Computed values

Rh in Fm-3m, interstitial He at the 1/2⟨110⟩ edge dislocation, Burgers vector 1/2⟨110⟩, line along ⟨112⟩, glide plane (111), one defect per 9.3 Å of line | DFT-PBEsol | He nearest-neighbour distance in bulk 1.78 angstrom | Löwdin atomic charge on He (bulk) 0.20 e
Co in P63/mmc, helium interstitial at an ⟨a⟩ edge dislocation with {10-10} glide plane, Burgers vector 1/3⟨11-20⟩, line along [0001], glide plane (1-100), one defect per 8.2 Å of line | RPBE | He nearest-neighbour distance in bulk 1.72 angstrom | Hirshfeld magnetic moment of He in the bulk 0.01 Bohr magnetons